Crystal & Space group & Case & Theory & Remark & Result \\
\hline
SrNiSnH & P4/nmm & - & vdW-DF2 & - & density of states N(E) averaged over approximately E$_F$ ± 0.2 eV 0.343 states/eV per atom \\
Ta2WCN2 & #38 & +3% uniaxial strain along [010], other dimensions held & PBE & - & density of states N(E) averaged over approximately E$_F$ ± 0.2 eV 0.154 states/eV per atom; strain energy per atom 16.36 meV per atom; uniaxial stress σ (positive in tension) 14.94 GPa \\
ZrCl$_3$ & P6$_3$/mcm & (10$\bar{1}$0) in-plane biaxial strain of -2.4% & LDA & doubtful: the average over energy may be far from the value at the Fermi level itself, and can even change the other way & density of states N(E) averaged over approximately E$_F$ ± 0.2 eV 0.346 states/eV per atom \\
CsCl-type TiRh & - & - & LDA & - & density of states N(E) averaged over approximately E$_F$ ± 0.2 eV 1.402 states/eV per atom \\
RuCoNiSi$_6$ & I4mm & under 1.5 GPa & PBEsol & - & density of states N(E) averaged over approximately E$_F$ ± 0.2 eV 0.364 states/eV per atom \\
TaNbAsP & Imm2 & -1.2% biaxial strain in the (010) plane & LAK & - & density of states N(E) averaged over approximately E$_F$ ± 0.2 eV 0.127 states/eV per atom; strain energy per atom 4.402 meV per atom; mean biaxial stress (tension positive) -3.515 GPa \\
ReRu4Ir3 & P3m1 & -3% biaxial strain in the (11-20) plane, other dimensions held & PBEsol & - & density of states N(E) averaged over approximately E$_F$ ± 0.2 eV 0.681 states/eV per atom; strain energy per atom 77.51 meV per atom; mean biaxial stress (tension positive) -32.30 GPa \\
Ta$_2$AlN$_3$ & P$\bar{6}$m2 & under 4 GPa & AM05 & - & density of states N(E) averaged over approximately E$_F$ ± 0.2 eV 0.036 states/eV per atom \\